Simulation summary

Q: What does HISS give for the (100) surface plane of Mo₄W₂Ta₂Ti in C2/m (6.4-Å-thick slab)?
A: The electronic density of states near the Fermi level (within about 0.2 eV) is 0.528 states/eV per atom.

Task: estimate the r2SCAN meta-GGA result for Ni₂LaMgSi₂ in P3̄m1.
Answer: electronic density of states near the Fermi level (within about 0.2 eV) 0.603 states/eV per atom

Q: What does WC give for the (100) surface plane of Al₂GaAuLa in Imm2 (8.6-Å-thick slab)?
A: The electronic density of states near the Fermi level (within about 0.2 eV) is 0.612 states/eV per atom.

Task: estimate the DFT (PBEsol) result for the (100) surface plane of NbTaSe₈ in P422 (17.6-Å-thick slab).
Answer: electronic density of states near the Fermi level (within about 0.2 eV) 0.292 states/eV per atom

Task: estimate the DFT-LDA result for the (001) surface of CoGaGe in P4/nmm (10.9 Å film).
Answer: electronic density of states near the Fermi level (within about 0.2 eV) 0.693 states/eV per atom and maximum local spin moment 0.392 μ_B

Task: estimate the r2SCAN meta-GGA result for the (010) surface plane of PtMoHf₂Si₂ in Pmn2₁ (13.4-Å-thick slab).
Answer: electronic density of states near the Fermi level (within about 0.2 eV) 0.533 states/eV per atom

Q: What does r2SCAN meta-GGA give for the (110) surface of CaNiIn4 in Cmcm (4.2 Å film) (remark: doubtful)?
A: The electronic density of states near the Fermi level (within about 0.2 eV) is 0.677 states/eV per atom.

Task: estimate the HISS result for the (110) surface plane of Ga₂ScLa in Fm3̄m (10.0-Å-thick slab).
Answer: electronic density of states near the Fermi level (within about 0.2 eV) 0.519 states/eV per atom

Task: estimate the r2SCAN meta-GGA result for the (101) surface plane of BiAu₂Y₂ in P4/mbm (10.3-Å-thick slab).
Answer: electronic density of states near the Fermi level (within about 0.2 eV) 0.550 states/eV per atom

Q: What does r²SCAN+rVV10 give for an ultrathin sheet of SnSi₄C₃Ge₂ in Imm2 (2-layer slab)?
A: The electronic density of states near the Fermi level (within about 0.2 eV) is 0.151 states/eV per atom.

Q: What does DFT-LDA give for the (101̄0) surface plane of Ir₂Ti₃Ge₃ in P6̄2m (12.2-Å-thick slab)?
A: The electronic density of states near the Fermi level (within about 0.2 eV) is 0.887 states/eV per atom.

Q: What does HSE06 hybrid DFT give for CoCu4Al5 in C2/m?
A: The electronic density of states near the Fermi level (within about 0.2 eV) is 0.250 states/eV per atom.

Q: What does WC give for a (001)-oriented slab of TiSc₄Sb₅ (thickness ≈ 14 Å, indexed as {100} in the underlying cubic cell, Y substituted for the outermost Sc)?
A: The electronic density of states near the Fermi level (within about 0.2 eV) is 0.395 states/eV per atom.

Task: estimate the r2SCAN meta-GGA result for the (100) surface plane of InPt₂Sr₂ in C2/c (14.9-Å-thick slab).
Answer: electronic density of states near the Fermi level (within about 0.2 eV) 0.471 states/eV per atom

Q: What does r2SCAN meta-GGA give for the (11-20) surface of RuCu in P-6m2 (6.5 Å film)?
A: The electronic density of states near the Fermi level (within about 0.2 eV) is 0.909 states/eV per atom.

Q: What does DFT (PBEsol) give for a (100)-oriented slab of Sn₂Co (thickness ≈ 13 Å, Sc substituted for the outermost Sn)?
A: The electronic density of states near the Fermi level (within about 0.2 eV) is 0.591 states/eV per atom.